Calculated properties

SrVAlS4 [P4/nbm]
functional: DFT-r2SCAN
heat of formation: -1.6 eV per atom

AgNaI₆ [P-1, no. 2]
functional: DFT-PBEsol
mean atomic volume: 41 Å^3/atom

Ge₂N₂O [Cmc2₁, no. 36]
functional: DFT-PBEsol
calculated lowest direct bandgap: 2.931 eV

La3Pd2O7 [I4/mmm]
functional: r2SCAN+rVV10
heat of formation: -2.4 eV per atom